Computed values

When a regular Ge-Ge bond with added 2 H near the interface of nitrided GeO2 on Ge(001) (1.1 Å into the Ge from interface 2) is calculated with hybrid DFT (HSE06) (remark: one site in one model; the passivant doesn't stay bonded at the defect; its depth differs with its charge; this method missed its lab check), the (+2/0) charge transition level above the Ge VBM is 0.18 eV.